Calculations on an O atom (neighbours Ga at 1.93 Å (which has 5 O), In at 2.05 Å (5 O), In at 2.17 Å (6 O)) in amorphous In-Ga oxide (In:Ga = 1:1) (defect-free, quenched sample 7, 1 eV broadening, energy scale calibrated to ZnO's measured peak) with r2SCAN with a full core hole (remark: not checked against measurements; a learned potential made the glass) yield an O K-edge XAS peak cross-section (1st of 3 peaks) of 0.84 Mb, an O K-edge XAS peak cross-section (peak 2 of 3) of 0.88 Mb and an absolute height of the 3rd of 3 oxygen K-edge absorption peaks of 0.32 Mb.
Calculations on the elementary step SiH₂I₂* → SiH₂I* + I* on the Si-precovered (15.8 per nm²) Si-terminated PtSi(011) surface, axes b < a < c (periodic surface cell of 1.58 square nanometres) with harmonic transition-state theory on RPBE//rev-vdW-DF2 (remark: the search may have missed a lower arrangement of the layer) yield a log10 of the reaction probability per incident gas molecule at 300 °C of -10.3.